An In atom (bonded to 5 O; 2.76 Å from the defect) at an O vacancy holding one H (charge -1; as H on metal; the missing O was bonded to 2 In and 1 Ga; nearest metals Ga at 2.1 Å, Ga at 2.3 Å, In at 2.6 Å, In at 2.8 Å and In at 3.5 Å) in am-InGaZnO4 was studied in LAK on r2SCAN geometries (remark: such values missed their lab check, which had only other elements; a learned potential made the glass; it may ionize in a larger cell; metals trap two of the electrons, and in HSE06 such forms are almost never as stable as charge +1), where its nuclear quadrupole interaction constant C_Q(¹¹⁵In) equals 299 MHz.